* Cu2O(100) with 5.6×10¹⁴ cm⁻² bridging OH (copper native oxide model), reaction O-H* + TiCl4 → O-TiCl3* + HCl, slab cell with a surface area of 1.43 nm²: r²SCAN+rVV10 (remark: other bonds change too) interatomic distance across the newly formed Ti–O bond in the relaxed product 1.74 Å